DFT results

When the etch step (*Si)2(*SiCl)SnCl + Cl(g) → Sn-Cl-Si, with the radical bridging the two atoms whose bond has parted (Cl• breaking the Sn-Si back bond, from the Sn side; Sn in place of the reacting Si atom) on (2×1)-reconstructed Si(100) carrying one Cl on every dimer atom (1.18 nm² cell) is calculated with r²SCAN+rVV10 (remark: not checked against measurements; without the halogen atom's spin-orbit coupling), the adsorption energy before reaction (negative if bound) is -0.37 eV.
We ran r²SCAN on r²SCAN+rVV10 geometries on a surface Ge atom (bonded to 3 Ge, and to S of the adsorbate; 0.7 Å below the adsorbate-free surface's top heavy atom) beside intact adsorbed H2S on bare (100)-oriented germanium surface with asymmetric dimers in a primitive (2×2) pattern (coverage 0.78 per nm²) and found that its Bader charge of Ge (ground state) is 0.13 e and its Bader charge of Ge (with the core hole, counting its charge) is -0.10 e.